Calculations on V_O with NH added, near the amorphous Al₂O₃/amorphous In₃GaZn₂O₈ interface (0.4 Å into the amorphous In3GaZn2O8 from interface 1) with HSE06 (remark: one site in one model; the glass itself may hold the carrier; the passivant doesn't stay bonded at the defect; includes a wider rearrangement of the stack; an unsure charge correction; this method missed its lab check) yield an ε(+6/+3) − E_VBM, a-In₃GaZn₂O₈ of 1.29 eV.